HSE06 gives As substituting for Sb in Zn3SbI3 (Pm) (1 in 4) a calculated widest gap near the Fermi level of 1.962 eV and a calculated gap between filled and empty levels of 1.962 eV.

HSE06 predicts that a Ni_Li center in Na₂Li₂SrP₂ (#166) (on 1 of 14 sublattice sites) (remark: doubtful) has a calculated widest gap near the Fermi level of 1.425 eV.